Computed values

Task: estimate the r2SCAN result for ordered TiCrAl0.5Ga5.5 (Fmm2) (remark: doubtful: it includes the strain energy of another functional's geometry).
Answer: formation energy per atom -0.23 eV per atom

Q: What does MVS give for ZnMg2Te3(010) surface (Cc) (20.1 Å film)?
A: The theoretical E_g^dir is 3.407 eV.

Q: What does HSE06 give for the neutral point defect Si_Sb (site 1 of 2) in La8SiSb5 (I-4) (28-atom cell) (remark: doubtful: the average over energy may be far from the value at the Fermi level itself, and can even change the other way)?
A: The D(E) averaged from about 0.4 eV below to about 0.4 eV above E_F is 0.766 states/eV per atom.

Task: estimate the PBEsol+SOC result for the neutral point defect Ca_i in ZrCa6Se8 (Fm-3m) (30-atom cell) (remark: doubtful: the moment doesn't fit the electron count, so bands are partly filled on this k-mesh).
Answer: total magnetic moment per cell 0.691 μ_B, largest local magnetic moment (spin contribution) 0.318 μ_B and largest magnitude of the atomic orbital moment μ_L 0.011 μ_B

Q: What does PBEsol give for rutile MoO2(110) surface (13.1 Å film)?
A: The magnetic moment is 0.42 μB per atom.

Task: estimate the r2SCAN result for ZnBaGe3(100) surface (I4mm) (7.1 Å film).
Answer: WF 3.48 eV

Task: estimate the HSE12s result for Pd6InBi2 (P-62m).
Answer: theoretical band gap 0.00 eV

Q: What does r2SCAN give for CdBa2P2(100) surface (Cmc21) (6.7 Å film)?
A: The CBM depth below vacuum is 2.34 eV.

Q: What does PET-OMat-S (machine-learned potential) give for CaCuIn (P-62m)?
A: The second-order elastic constant C44 is 34.28 GPa, the Poisson's ratio (Voigt–Reuss–Hill average) is 0.291, the longitudinal acoustic velocity (polycrystalline average) is 3.874 km s⁻¹, the isotropic aggregate V_S is 2.102 km s⁻¹ and the Debye temperature from elastic constants is 247.4 K.

Q: What does SevenNet-l3i5+D3(BJ) (machine-learned potential) give for In2HfSiO7 (Cm)?
A: The V/N is 13.7 Å3/atom.

Q: What does HLE16 give for MoBaO4 (P21/m) (remark: doubtful)?
A: The reciprocal of the direction-averaged inverse hole effective mass is 5.365 m_e.

Q: What does PBEsol give for Cu4Ni3(100) surface (C2/m) (12.3 Å film)?
A: The WF is 4.75 eV.